Computed values

Calculations on a Ga atom (bonded to 4 O; 3.41 Å from the defect) at an O vacancy holding one H (charge +1; as H on metal; the missing O was bonded to 2 Ga and 2 Zn; nearest metals Zn at 1.6 Å, Zn at 2.2 Å, Ga at 2.3 Å, Ga at 2.6 Å and Ga at 3.5 Å) in non-crystalline InGaZnO4 formed by cooling at 3 kelvin per picosecond with HSE06 on r2SCAN geometries (remark: such values missed their lab check; a learned potential made the glass) yield a NQCC C_Q for Ga-71 of 8.6 MHz.
With r²SCAN, we obtain for a Ga atom (bonded to 4 O; 3.28 Å from the defect) at an O vacancy (charge 0; the missing O was bonded to 2 Ga and 1 Zn; nearest metals Ga at 1.4 Å, Zn at 1.8 Å, Ga at 2.1 Å, Ga at 3.3 Å and Zn at 3.3 Å) in amorphous Ga-Zn oxide (Ga:Zn = 1:1) (remark: such values missed their lab check; a learned potential made the glass) a NQCC C_Q for Ga-71 of -16.2 MHz and a quadrupolar asymmetry of 0.62.